Pt on Al's site in InAl3As4 [P-43m] (an ordered alloy) was studied in DD-RSH-CAM, where its nearest-neighbour Pt–As distance, charge state -2 equals 2.45 Å and its displacement of Pt from the lattice site in charge state -2 equals 0.01 Å.